{"formula": "ordered In0.25Ga0.75Sb", "sg": "P-43m, cubic", "xc": "DFT-PBEsol", "bulk modulus K [GPa]": 50}
{"formula": "ordered In0.5Ga0.5Se", "sg": "R3m, rhombohedral", "xc": "PET-OMat-S+D3(BJ) (machine-learned potential)", "bulk modulus K [GPa]": 30}
{"formula": "Mn2IrPt", "sg": "C2/m, monoclinic", "xc": "PET-OMat-S (machine-learned potential)", "remark": "not the ground state", "bulk modulus K [GPa]": 262}
{"formula": "SnGe2N4", "sg": "I-42d, tetragonal", "xc": "DFT-r2SCAN", "bulk modulus K [GPa]": 163}